Simulation summary

r2SCAN+D3(BJ) run on Hf3S2SeTe3 (P31m), sheet, 1 layer finished: cleavage energy = 0.33 J/m²
r2SCAN+D3(BJ) run on BiInSb2Se6 (Cm), sheet, 2 layers finished: cleavage energy = 0.33 J/m²
r2SCAN+D4 run on ordered In0.5Ga0.5S (No. 186), ultrathin sheet, 3 monolayers finished: cleavage energy = 0.24 J/m²
HSE06+D3 run on Se10 Sn3 Zr2 (No. 12), ultrathin sheet, 2 monolayers finished: cleavage energy = 0.23 J/m²
r2SCAN+rVV10 run on Cr1 Cu2 S4 (No. 111), ultrathin sheet, 1 ML finished: cleavage energy = 0.32 J/m²
BEEF-vdW run on Fe1 Ge1 O1 Se1 (No. 29), ultrathin sheet, 1 ML (remark: not the ground state) finished: cleavage energy = 0.23 J/m²
r2SCAN+D3(BJ) run on Ga6 S1 Se3 Te2 (No. 8), ultrathin sheet, 1 ML finished: cleavage energy = 0.27 J/m²
r2SCAN+rVV10 run on CoO8Cl2 (R-3), sheet, 2 layers finished: cleavage energy = 0.21 J/m²